Calculated properties

## Al6WNb [C2/m, monoclinic]
DFT-PBEsol results
V/N: 15.3 A^3/atom

## In2AsBi [P-4m2, tetragonal]
r2SCAN+SOC results
computed electronic gap between occupied and empty levels: 0.000 eV

## Ba2TaRuO6 [P4/mmm], N substituting for O (next to 2 Ta), 1 in 24
DFT-r2SCAN results
near-Fermi-level density of states (DOS, window half-width ≈ 0.4 eV): 0.200 states/eV per atom
spin polarisation of the electronic states near the Fermi level: -59.11 %
total magnetic moment per cell: 5 μB
largest on-site spin moment: 0.805 μB

## AlCr (100) surface [P4/nmm, tetragonal], 11.9 Å film
HSEsol results
computed band gap Eg: 0.00 eV

## RuMnTiSi [F-43m, cubic], neutral antisite Ru on the Ti sublattice, 32-atom cell, from the pure elements
MACE-MPA-0 (machine-learned potential) results
ΔEf: 2.63 eV

## Al3PtLa2 [R-3m, rhombohedral], neutral N at an interstitial site, 24-atom cell
DFT-PBEsol results
near-Fermi-level density of states (DOS, window half-width ≈ 0.4 eV): 0.553 states/eV per atom

## ZnNiCe [P-62m, hexagonal], neutral vacancy on the Ni sublattice (9-fold site), 27-atom cell, from the pure elements
DFT-HSE06 results
remark: doubtful: it includes the strain energy of another functional's geometry
ΔEf: 1.37 eV

## Co3RhIr2 (11-20) surface [P3m1, trigonal], 5.3 Å film
DFT-r2SCAN results
remark: doubtful
surface energy σ: 2.59 J/m2

## Hf2GaC [R-3m], (11-20) surface, 6.5 Å film
r2SCAN+SOC results
remark: doubtful
near-Fermi-level density of states (DOS, window half-width ≈ 0.2 eV): 0.628 states/eV per atom

## Zn2CaSrSi2 (11-20) surface [P-3m1, trigonal], 6.3 Å film
DFT-PBEsol results
workfunction: 3.94 eV

## Al9Ni2Sr [P6/mmm, hexagonal], neutral vacancy on the Al sublattice (10-fold site), 24-atom cell
WC results
near-Fermi-level density of states (DOS, window half-width ≈ 0.4 eV): 0.291 states/eV per atom

## Mg3NiIn3Ge2 [P31m], neutral Ge-on-Mg antisite, 27-atom cell, from the pure elements
DFT-HSE06 results
remark: doubtful: it includes the strain energy of another functional's geometry
ΔEf: 1.03 eV

## Mg8SrBa3 [P3m1, trigonal], La substituting for Ba (next to 3 Ba, 12 Mg and 1 Sr), 1 in 9
DFT-HSE06 results
substitution energy: 0.05 eV

## Zn8IrMg3 [P3m1, trigonal]
r2SCAN+SOC results
near-Fermi-level density of states (DOS, window half-width ≈ 0.4 eV): 0.258 states/eV per atom

## KGeF2Cl [P21/m, monoclinic]
DFT-HSE06 results
computed band gap Eg: 4.29 eV

## AlInSb2 (100) surface [P-4m2, tetragonal], 15.7 Å film
DFT-PBEsol results
ionization potential (IP): 4.62 eV